DFT results

TiSi2O6 (C2) ((001) in-plane biaxial strain of +0.75%) was studied in DFT (PBE), where its lowest ω_opt(Γ) (< 0 if imaginary) equals 69.98 cm^-1.

Within MACE-MPA-0 (machine-learned potential), Ti2NbHfO8 (C2/m) is found to have a lowest ω_opt(Γ) (< 0 if imaginary) of -123.7 cm^-1.